DFT results

1. intermetallic TiNbCo4Al2 (P-4m2), silver-for-titanium substitution, 1-in-4 replacement: r²SCAN+rVV10+SOC near-Fermi-level density of states (DOS, window half-width ≈ 0.4 eV) 0.719 states/eV per atom
2. In5Sn (R32): HSEsol near-Fermi-level density of states (DOS, window half-width ≈ 0.2 eV) 0.441 states/eV per atom
3. intermetallic Ni2AuCuSn4 (P-3m1): MACE-MPA-0 (machine-learned potential) average volume per atom 19.4 A^3/atom
4. ordered Ga0.5Al0.5Te0.375Se0.625 (P3m1), phosphorus-for-selenium substitution (site 2 of 5), 1-in-20 replacement: PBEsol+D3 (remark: doubtful: the moment doesn't fit the electron count, so bands are partly filled on this k-mesh) total spin moment per cell 0.602 Bohr magnetons, largest on-site spin moment 0.135 Bohr magnetons
5. intermetallic Sr3Au2Al7 (C2/m), indium-for-aluminum substitution (7-fold site), 1-in-21 replacement: HSE06 near-Fermi-level density of states (DOS, window half-width ≈ 0.4 eV) 0.351 states/eV per atom
6. intermetallic Sr2Au3Ga (Pmm2), neutral antisite gold on the gallium sublattice, pure-element reservoirs, 24-atom supercell: PBEsol E_form -0.02 eV
7. SmMn6Ge6 (samarium manganese germanide) (P6/mmm), aluminum-for-germanium substitution (site 2 of 3), 1-in-18 replacement: PBEsol+DMFT largest long-lived d-shell local moment in the paramagnetic state 1.781 Bohr magnetons, max. d-shell μ_inst 2.545 Bohr magnetons
8. Zr3GeO8 (I-42m): sX-LDA theoretical widest DOS gap near the Fermi level EF 5.598 eV, theoretical energy separation between the highest filled and lowest empty states 5.598 eV
9. B2 IrAl (Pm-3m), Mo substituting for Ir, 25% Mo: HSE12s near-Fermi-level density of states (DOS, window half-width ≈ 0.4 eV) 0.526 states/eV per atom
10. Cd5Hg2Te7 (Cm), As substituting for Te (site 3 of 7), 1 in 21: r2SCAN substitutional energy 1.39 eV
11. intermetallic Ti2Zn5Sn (Pbam), molybdenum-for-titanium substitution, 1-in-8 replacement: r2SCAN substitutional energy 0.98 eV
12. tricopper silicide (C2/m), bismuth-for-silicon substitution, 1-in-8 replacement: r²SCAN+D3(BJ) substitutional energy 2.09 eV